Calculated properties

We ran r2SCAN+rVV10 on PGO (Pb5Ge3O11) (#143) and found that its compression modulus is 41 GPa. Experimentally, Pb5Ge3O11 (P3) has a bulk modulus of 39.51 GPa (trigonal, single crystal, 298 K, Hill average of single-crystal constants, adiabatic, ultrasonic pulse).
When 413 MAX phase AlN3Ti4 is calculated with optB88-vdW, the enthalpy of formation is -1.6 eV atom⁻¹.